DFT results

formula & space group & theory & remark & result \\
\hline
CoAl4Cu3 & No. 156 & EAM (force field) & doubtful: it relaxed to a cell whose proportions differ from the given one's by over 8% & lowest optical phonon at the zone centre (negative if imaginary) 37.81 cm⁻¹ \\
Hg4SSe2Te & No. 25 & PBEsol & - & volume 29.4 Å³ per atom \\